Task: estimate the r²SCAN result for Y substituting for Ba (4-fold site) in Ba5SrMg4 (space group P4/mmm) (1 in 20).
Answer: substitution energy E_sub 0.60 eV

Q: What does SCAN+rVV10 give for a F-on-S substitution (4-fold site) in Chevrel-phase Mo3S4 (1-in-16 replacement) (remark: doubtful: it includes the strain energy of another functional's geometry)?
A: The substitution energy E_sub is -1.15 eV.

Q: What does HSE give for a Sn-on-Sb substitution (next to 1 Al, 2 Ga and 1 In) in Al1 Ga4 In1 Sb6 (space group P2) (1-in-24 replacement) (remark: doubtful: it includes the strain energy of another functional's geometry)?
A: The substitution energy E_sub is 1.07 eV.

Task: estimate the PET-OMat-S (machine-learned potential) result for Pt substituting for Ni in Hf4NiSi (space group I422) (1 in 4).
Answer: substitution energy E_sub -1.36 eV

Q: What does SevenNet-l3i5 (machine-learned potential) give for a Ga-on-Sn substitution (next to 12 Nb) in As1 Nb10 Sn3 Ta2 (space group Pmmm) (1-in-6 replacement)?
A: The substitution energy E_sub is -0.09 eV.

Task: estimate the GGA-PBEsol result for a Mg-on-In substitution (6-fold site) in In7 Sn3 (space group P63mc) (1-in-28 replacement).
Answer: substitution energy E_sub -0.16 eV

Q: What does r²SCAN give for a Hf-on-Nb substitution in Cu1 In1 Nb1 Rh1 (space group F-43m) (1-in-8 replacement)?
A: The substitution energy E_sub is -0.83 eV.

Task: estimate the GGA-PBEsol result for a Zn-on-Al substitution in FeSi-type PdAl (1-in-16 replacement).
Answer: substitution energy E_sub 0.98 eV